Computed values

| Formula | System | Theory | Remark | Log10 of the rate constant in s⁻¹ (200 °C) | Log10 of the rate constant in s⁻¹ (300 °C) | Log10 of the rate constant in s⁻¹ (400 °C) |
|---|---|---|---|---|---|---|
| out-diffusion of oxygen at the (110) face of niobium | 1.6 O nm⁻², initial state: lowest-energy site 2.15–4.3 Å deep, final state: lowest-energy site ≤ 2.15 Å deep | r2SCAN+rVV10 + harmonic transition-state theory on rescaled rev-vdW-DF2 geometries and vibrations | - | -4.2 | -1.2 | 0.9 |
| inward diffusion of B at the Ta(110) surface | 1.6 B atoms/nm², from its most stable site on the surface to that up to 2.15 Å deep | rev-vdW-DF2 + harmonic transition-state theory | not checked against measurements | 2.6 | 4.4 | 5.6 |